Simulation summary

With r2SCAN+rVV10, we obtain for InGeSiP (Pmm2, no. 25) a volume of 23.2 Å³ per atom.

Calculations on GeSiTe3 (P-31m, no. 162) with r2SCAN+rVV10 yield a magnetic moment of 0.00 μB per atom.

With BSE on r2SCAN, we obtain for SF4 (Fdd2, no. 43) a linear dichroism of the S K edge of 1.57 Mb and a depth of the S K edge's first peak under the conduction band by the Bethe-Salpeter equation of 7.3 eV.

With r2SCAN+D4, we obtain for TiS2 (R-3m, no. 166) a magnetic moment of 0.00 μB per atom.